First-principles data

- GaInZnO4 (No. 160), Na-on-Ga substitution: r2SCAN meta-GGA shortest Na–O bond length, q = 0 2.09 Å, off-center displacement of Na (charge state 0) 0.49 Å, shortest Na–O bond length, q = -1 2.10 Å, off-center displacement of Na (charge state -1) 0.04 Å, shortest Na–O bond length, q = -2 2.11 Å, off-center displacement of Na (charge state -2) 0.08 Å
- α-Al2O3 (No. 167), Na at an interstitial site: DD-RSH-CAM shortest Na–O bond length, q = +1 2.02 Å, shortest Na–O bond length, q = 0 2.08 Å